First-principles data

Q: What does r2SCAN give for SrPtGa2 in Cmcm?
A: The color coordinate L* is 82, the CIELAB a* is -3, the b* value is -2 and the chroma C* is 4.

Task: estimate the r2SCAN result for MoTi5 in #123.
Answer: width of the hyperbolic frequency range 0.00 eV and average interband contribution to Im(ε) in the 800–2500 nm range 45

Q: What does r2SCAN+rVV10 give for Sc3In3ZrSe8 in R-3m?
A: The Sc 3d partial density of states at the Fermi level per eV per Sc atom is 0.042, the In 5s partial density of states at the Fermi level per eV per In atom is 0.002, the In 5p partial density of states at the Fermi level per eV per In atom is 0.005, the Zr 4d partial density of states at the Fermi level per eV per Zr atom is 0.12 and the Se 4p partial density of states at the Fermi level per eV per Se atom is 0.004.

Task: estimate the r2SCAN+rVV10 shifted to the HSE06 gap result for Cs2Rb2ZnAs2 in R-3m.
Answer: ordinary-ray index of refraction at a wavelength of 589 nm 2.54 and n (E ∥ c, λ = 589 nm) 3.25